Simulation summary

[TASK on r²SCAN geometries] ZnO (P63mc) with Sb on 2.08% of the Zn sites (8.8×10²⁰ cm⁻³), periodic array of neutral dopants, at the undoped r2SCAN lattice, site symmetry 3m, no spin-orbit coupling (remark: the same calculation in HSE06 missed its lab check; another form is close in energy, and other methods may prefer it): computed change in the band gap on doping (between the host-like band edges) = 0.189 eV
[LAK on r²SCAN geometries] 4H-SiC (P63mc) with Te on 0.781% of the Si sites (3.8×10²⁰ cm⁻³), periodic array of neutral dopants, site beside 4 C (hexagonal), at the undoped r2SCAN lattice, site symmetry 3m, no spin-orbit coupling (remark: not checked against measurements; another form is close in energy, and other methods may prefer it; other states lie between the host-like edges): computed change in the band gap on doping (between the host-like band edges) = 0.008 eV
[r²SCAN] β-Ga₂O₃:Cl (C2/m) with [Cl] = 1.6×10²¹ cm⁻³ (2.78% of the O sites), r2SCAN cell dimensions of the dopant-free crystal, periodic neutral dopants, site 3-fold coordinated by Ga (1 of these tetrahedral), local point group m, spin-orbit effects excluded (remark: the same calculation in HSE06 missed its lab check): computed change in the band gap on doping (between the host-like band edges) = -0.004 eV
[TASK on r²SCAN geometries] Al-doped Ge (Fd-3m, 3.12 at.% substitutional Al, 1.4×10²¹ cm⁻³), regularly spaced neutral dopants, constrained to the pristine r2SCAN cell, no SO coupling, CBM assigned to the L point (remark: the same calculation in HSE06 missed its lab check; the band edge that is followed isn't the host's outermost in this method): computed change in the band gap on doping (between the host-like band edges) = 0.004 eV